formula	system	method	remark	Gibbs energy of the first transition state relative to the separated reactants (Ge-O forms, 25 °C) [kJ/mol]
Ge-N cleavage by F⁻(aq) in GeF3-NH2 (oxidized Ge nitride surface, cluster model)	3 further explicit waters, etchant at 1 mol/L, associative path	DLPNO-CCSD(T)/CBS//B3LYP-D4 plus ωB97M-V/SMD solvation	this method missed its lab check; no saddle was found, so a constrained structure stands in for it	28.4